compound  symmetry  method  N(E) within ~0.2 eV of EF [states/eV per atom]
HfSc3N4  Cmmm, #65  MS1  0.139